DFT results

Within r2SCAN meta-GGA, a neutral missing cadmium atom in monoclinic Cd2 Pd1 Pt1 in C2/m (36-atom supercell) is found to have a density of states within about 0.4 eV of the Fermi level of 0.436 states/eV per atom.
Within DFT (PBE), an antimony dopant on a silicon site in trigonal Si2 Sr1 in P-3m1 (1/18 substitution) is found to have a density of states within about 0.4 eV of the Fermi level of 0.259 states/eV per atom.
Within DFT (PBEsol), rhombohedral Ag1 Al2 Cu1 in R3m is found to have a density of states within about 0.4 eV of the Fermi level of 0.320 states/eV per atom.
Within PBEsol+U, neutral interstitial oxygen in tetragonal Ba2 Nb1 O6 Ti1 in P4/mmm (30-atom supercell) (remark: doubtful) is found to have a density of states within about 0.4 eV of the Fermi level of 0.101 states/eV per atom.